DFT results

Formula & Space group & Method & Li vacancy migration barrier for 3D diffusion (HSE06) [eV] \\
\hline
Li20Al4H7F25 & Cm & a search for hops corrected in HSE06 (with a learned potential, which alone relaxed some or all structures) & 1.03 \\